First-principles data

When the Hf(Al)-Hf(Al) complex in w-AlN (charge 0, spin 1, about Cs symmetry, nucleus: Al with 4 N at 1.84 to 1.90 Å, 3.19 Å from the atom with the most spin, mean of 2 alike) is calculated with HSE (remark: the ground state is unsure; the isotropic part lacks core polarization), the a_iso(²⁷Al) is 22.0 MHz and the ²⁷Al anisotropic hyperfine constant b (A∥ = a + 2b) is 1.30 MHz.